Calculated properties

transition-state theory on r2SCAN+rVV10 gives the reaction Ru(tmm)(CO)3 → Ru(tmm)(CO)2* + CO* (Ru(tmm)(CO)3 = tricarbonyl(trimethylenemethane)ruthenium) at a full inhibitor layer of methanethiol (bound by MeSH → CH3S* + ½ H2; 6.3 per nm²) on bare Ru(0001) slab (at a gas pressure of 10 Pa, in a 1.57 nm² simulation cell) (remark: not checked against measurements; from a constrained structure, not a true saddle; the inhibitors move aside, over an unknown barrier; the top may be a constrained point on the way into the layer; with estimated vibrations) an Arrhenius parameter E_a for the rate constant from the adsorbed state at 250 °C of 1.73 eV, a log10 of the frequency factor for reaction of the adsorbed molecule in s⁻¹ at 250 °C of 12.8, a log10 of the rate constant from the adsorbed state in s⁻¹ at 250 °C of -3.8 and a log10 of the site-normalised forward rate (s⁻¹) at 250 °C, reverse step neglected of -12.9.

transition-state theory on r2SCAN+rVV10 gives the reaction HfCl4 → HfCl3* + Cl* at a full inhibitor layer of aniline (bound by aniline → C6H6N* + H*; 1.4 per nm²), less one molecule per cell, on dried amorphous SiO2, with strained, exposed Si and 1.4 free OH per nm² (1.45 nm² cell, gas at 10 Pa) (remark: not checked against measurements; one patch of a glass that a learned potential made; the slab has a lower form; with estimated vibrations) an Arrhenius parameter E_a for the rate constant from the adsorbed state at 250 °C of 0.61 eV, a log10 of the frequency factor for reaction of the adsorbed molecule in s⁻¹ at 250 °C of 13.1, a log10 of the rate constant from the adsorbed state in s⁻¹ at 250 °C of 7.2, a log10(k_−1/s⁻¹) for the reverse step at 250 °C of -11.0 and a log10 of the fraction of impinging molecules that react at 250 °C of 0.0.